DFT results

HSE06 on r2SCAN geometries gives an In atom (bonded to 5 O; 3.92 Å from the defect) at an O vacancy holding two H (charge +2; as one H on metal and a hydroxyl; the missing O was bonded to 2 In and 1 Ga; nearest metals Ga at 1.7 Å, In at 2.0 Å, In at 2.4 Å, Ga at 3.3 Å and Zn at 3.8 Å) in low-density non-crystalline InGaZnO4 (mass density 4.75 g/cm³) (remark: such values missed their lab check, which had only other elements; a learned potential made the glass) a quadrupole coupling C_Q of ¹¹⁵In of 326 MHz.